At the HSE06 on r²SCAN geometries level, a Ga atom (bonded to 5 O; 3.53 Å from the defect) at an O vacancy holding one H (charge +1; as H on metal; the missing O was bonded to 2 In, 1 Ga and 1 Zn; nearest metals Ga at 2.0 Å, In at 2.3 Å, Zn at 2.3 Å, In at 2.4 Å and Zn at 3.3 Å) in amorphous form of InGaZnO4 (remark: such values missed their lab check; a learned potential made the glass) shows a quadrupole interaction constant C_Q of the ⁷¹Ga nucleus of -20.2 MHz. According to r²SCAN with semicore states, a Ga atom (bonded to 5 O at 1.87 to 2.00 Å) in amorphous In-Ga oxide (In:Ga = 1:1) (defect-free, quenched sample 2) (remark: such values missed their lab check; a learned potential made the glass) has a quadrupole interaction constant C_Q of the ⁷¹Ga nucleus of 32.8 MHz. According to r2SCAN meta-GGA, a Ga atom (bonded to 4 O; 3.80 Å from the defect) at an O vacancy (charge +2; the missing O was bonded to 1 In and 2 Ga; nearest metals Ga at 2.0 Å, In at 2.4 Å, Ga at 2.5 Å, Ga at 3.4 Å and Ga at 3.7 Å) in amorphous indium-gallium oxide (1:5 In:Ga) (remark: such values missed their lab check; a learned potential made the glass; the structure isn't a minimum in HSE06; includes a lasting rearrangement of the glass) has a quadrupole interaction constant C_Q of the ⁷¹Ga nucleus of 28.0 MHz and a η (EFG) of 0.28. According to r2SCAN meta-GGA, a Ga atom (bonded to 4 O; 3.87 Å from the defect) at interstitial H (charge -1; as H on metal; nearest metals Ga at 1.6 Å, Ga at 2.4 Å, Zn at 2.4 Å, Ga at 2.8 Å and Zn at 2.9 Å) in non-crystalline In–Ga–Zn oxide with [In]:[Ga]:[Zn] = 1:3:2 (remark: such values missed their lab check; a learned potential made the glass; usually not the lowest form at this charge; includes a lasting rearrangement of the glass) has a quadrupole interaction constant C_Q of the ⁷¹Ga nucleus of 15.6 MHz and a η (EFG) of 0.25. According to HSE06 on r²SCAN geometries, a Ga atom (bonded to 4 O; 2.82 Å from the defect) at interstitial H (charge -1; as a hydroxyl; nearest metals Zn at 2.5 Å, Zn at 2.6 Å, Zn at 2.7 Å, Ga at 2.8 Å and Ga at 2.8 Å) in amorphous In-Ga-Zn oxide (In:Ga:Zn = 1:3:6) (remark: such values missed their lab check; a learned potential made the glass; metals trap two of the electrons, and in HSE06 such forms are almost never as stable as charge +1) has a quadrupole interaction constant C_Q of the ⁷¹Ga nucleus of 16.1 MHz. At the r2SCAN meta-GGA level, a Ga atom (bonded to 4 O at 1.79 to 1.92 Å) in non-crystalline In–Ga–Zn oxide with [In]:[Ga]:[Zn] = 2:1:1 (defect-free, quenched sample 2) (remark: such values missed their lab check; a learned potential made the glass) shows a quadrupole interaction constant C_Q of the ⁷¹Ga nucleus of 19.4 MHz and a η (EFG) of 0.52. According to r2SCAN meta-GGA, a Ga atom (with a share of the trapped electrons; neighbours O at 1.90, 1.94, 2.07 and 2.34 Å; nearest metal Ga at 2.46 Å; 1.66 Å from the defect) at an O vacancy (charge 0; the missing O was bonded to 3 Ga; nearest metals Ga at 1.1 Å, Ga at 1.7 Å, Ga at 2.6 Å, Ga at 3.1 Å and Ga at 3.5 Å) in amorphous Ga2O3 (remark: such values missed their lab check; a learned potential made the glass) has a quadrupole interaction constant C_Q of the ⁷¹Ga nucleus of -25.7 MHz and a η (EFG) of 0.55. At the HSE06 on r²SCAN geometries level, a Ga atom (with a share of the trapped electrons; neighbours O at 1.82, 1.88 and 2.00 Å; H at 1.55 Å; nearest metal Ga at 2.76 Å; 1.55 Å from the defect) at an O vacancy holding one H (charge -1; as H on metal; the missing O was bonded to 1 In and 2 Ga; nearest metals Ga at 1.7 Å, Ga at 1.9 Å, In at 2.0 Å, In at 3.2 Å and Ga at 3.2 Å) in amorphous indium-gallium oxide (3:1 In:Ga) (remark: such values missed their lab check; a learned potential made the glass; it may ionize in a larger cell; metals trap two of the electrons, and in HSE06 such forms are almost never as stable as charge +1) shows a quadrupole interaction constant C_Q of the ⁷¹Ga nucleus of -33.2 MHz and a η (EFG) of 0.69. At the r2SCAN meta-GGA level, a Ga atom (bonded to 4 O; 3.41 Å from the defect) at an O vacancy (charge 0; the missing O was bonded to 1 In and 2 Ga; nearest metals Ga at 1.5 Å, Ga at 1.6 Å, In at 2.3 Å, Zn at 3.1 Å and Ga at 3.4 Å) in non-crystalline In–Ga–Zn oxide with [In]:[Ga]:[Zn] = 1:1:2 (remark: such values missed their lab check; a learned potential made the glass) shows a quadrupole interaction constant C_Q of the ⁷¹Ga nucleus of -4.2 MHz and a η (EFG) of 0.81. At the r2SCAN meta-GGA level, a Ga atom (bonded to 4 O at 1.84 to 1.90 Å) in non-crystalline In–Ga–Zn oxide with [In]:[Ga]:[Zn] = 4:2:3 (defect-free, quenched sample 3) (remark: such values missed their lab check; a learned potential made the glass) shows a quadrupole interaction constant C_Q of the ⁷¹Ga nucleus of -21.2 MHz and a η (EFG) of 0.14. According to LAK on r²SCAN geometries, a Ga atom (bonded to 4 O at 1.81 to 1.91 Å) in non-crystalline In–Ga–Zn oxide with [In]:[Ga]:[Zn] = 1:1:4 (defect-free, quenched sample 2) (remark: such values missed their lab check; a learned potential made the glass) has a quadrupole interaction constant C_Q of the ⁷¹Ga nucleus of 12.1 MHz. According to HSE06 on r²SCAN geometries, a Ga atom (neighbours O at 1.82, 1.83, 1.88 and 2.03 Å; nearest metal Ga at 2.73 Å; 1.92 Å from the defect) at an O vacancy (charge +2; the missing O was bonded to 3 Ga and 1 Zn; nearest metals Ga at 1.9 Å, Zn at 2.4 Å, Ga at 2.4 Å, Ga at 2.5 Å and Ga at 3.2 Å) in amorphous Ga-Zn oxide (Ga:Zn = 5:1) (remark: such values missed their lab check; a learned potential made the glass) has a quadrupole interaction constant C_Q of the ⁷¹Ga nucleus of 42.5 MHz and a η (EFG) of 0.26.